How well do first-principles methods describe Cu2Pd3Se4 (P21/c)?

Density
- expt.: 8.02 g/cm³ (jagueite, natural, slightly Ag-bearing, X-ray density)
- calculated, r2SCAN+rVV10: 8.11 g/cm³
- calculated, DFT-r2SCAN: 7.91 g/cm³
- calculated, DFT-PBEsol: 8.32 g/cm³